Simulation summary

Q: What does r²SCAN+rVV10 give for a shorted capacitor of wurtzite Al0.67Sc0.33N (0001) between Ti-ended TiN(111) electrodes (8 cation planes thick, ordered alloy with zigzag chains of the rarer cation, rock-salt TiN strained to fit the film, single domain, with Y in place of all the outermost cations at its top interface, polarized toward the top interface, at the interface that the polarization points away from) (remark: not checked against measurements; the electrode is strained by up to 5.6%; an interface reacted)?
A: The 2D density of Sc(film)···Ti(electrode) close contacts is 14.5 per nm², the length of the shortest contact between scandium in the film and titanium in the electrode is 2.69 angstrom and the avg. contact length, film Sc to electrode Ti is 3.17 angstrom.